DFT results

When the (221) surface of Nb3B2 (P4/mbm) is calculated with r²SCAN, the surface formation energy is 3.22 J m-2.